| crystal | space group | case | functional | remark | result |
|---|---|---|---|---|---|
| orthorhombic MoNbB<sub>2</sub> | No. 38 | substitutional tantalum on the niobium site (Ta<sub>Nb</sub>), substitution level 1/7 | DFT-r2SCAN | - | unit-cell parameter a 3.124 Å; length of lattice vector b 3.225 Å; unit-cell parameter c 8.599 Å; avg. dopant–NN distance (7 neighbors) 2.399 Å; relative variation of the volume per atom -0.072 % |
| UCu2P2 | P-3m1 | (11-20) surface, 7.7 Å film | DFT (LDA) | - | calculated energy gap 0.00 eV |
| A15 Nb3Al | Pm-3n | Re substituting for Nb, 1 in 24 | GAM | - | average DOS within approximately ±0.4 eV of the Fermi level 1.251 states/eV per atom |
| hexagonal SnPdZr | No. 194 | - | DFT-PBEsol | - | elastic modulus C<sub>33</sub> 182.1 GPa; elastic modulus C<sub>44</sub> 51.57 GPa; Poisson's ratio (Voigt–Reuss–Hill average) 0.318; longitudinal wave velocity of the polycrystalline aggregate 4.820 km/s; isotropic aggregate V<sub>S</sub> 2.491 km/s; θ<sub>D</sub> from the mean sound velocity 312.4 K |
| Ge2Si | Cm | neutral Ge vacancy (site 1 of 8), 72-atom cell, Ge-rich | r2SCAN+rVV10 | doubtful: a label or description may not fit the structure that was computed | ΔE<sub>f</sub> 3.03 eV |
| V3WMn4 | Pmmm | Re substituting for Mn (next to 6 Mn, 6 V and 2 W), 1 in 16 | DFT-r2SCAN | - | unit-cell parameter a 2.905 Å; length of lattice vector b 4.105 Å; unit-cell parameter c 8.203 Å; avg. dopant–NN distance (14 neighbors) 2.712 Å; relative variation of the volume per atom 1.317 % |
| trigonal Al<sub>3</sub>AgTi<sub>2</sub> | No. 156 | - | LDA (VWN) | - | average DOS within approximately ±0.4 eV of the Fermi level 0.737 states/eV per atom |
| monoclinic W<sub>4</sub>Zn<sub>3</sub>MgO<sub>16</sub> | No. 3 | substitutional nitrogen on the oxygen site (N<sub>O</sub>) (site 8 of 8), substitution level 1/32 | DFT-r2SCAN | doubtful | calculated widest DOS gap near the Fermi level E<sub>F</sub> 1.821 eV |
| rock-salt PbSe | - | substitutional lutetium on the lead site (Lu<sub>Pb</sub>), 25% Lu doping | DFT-r2SCAN | - | unit-cell parameter a 6.072 Å; avg. dopant–NN distance (6 neighbors) 3.036 Å; relative variation of the volume per atom -5.061 % |
| orthorhombic Pb<sub>3</sub>SeTe<sub>2</sub> | No. 59 | (010) facet, 9.5-Å-thick slab | DFT-HSE06 | - | surface energy 0.19 J m-2 |
| Cr7Se8 | C2/m | S substituting for Se (site 1 of 3), 1 in 16 | HISS | - | total spin moment m<sub>s</sub> of the cell 6.667 Bohr magnetons; maximum site-projected spin moment 3.525 Bohr magnetons |
| tetragonal ZnCuMg<sub>6</sub> | No. 139 | - | DFT-HSE06 | - | calculated energy gap 0.00 eV |
| rhombohedral Ni<sub>7</sub>Ta<sub>6</sub> | No. 166 | (10-11) facet, 4.1-Å-thick slab | DFT-r2SCAN | - | surface energy 2.95 J m-2 |
| tilasite (MgCaAsO<sub>4</sub>F) | - | substitutional bismuth on the calcium site (Bi<sub>Ca</sub>), substitution level 1/4 | EV93 | - | total spin moment m<sub>s</sub> of the cell 0.999 Bohr magnetons; maximum site-projected spin moment 0.492 Bohr magnetons |
| YScPd2 | Fm-3m | neutral Sc vacancy, 32-atom cell, from the pure elements | r2SCAN+SOC | - | ΔE<sub>f</sub> 1.56 eV |
| tetragonal ZnCa<sub>4</sub>Sr<sub>3</sub> | No. 123 | (110) facet, 8.2-Å-thick slab | DFT-PBEsol | - | average DOS within approximately ±0.2 eV of the Fermi level 1.301 states/eV per atom |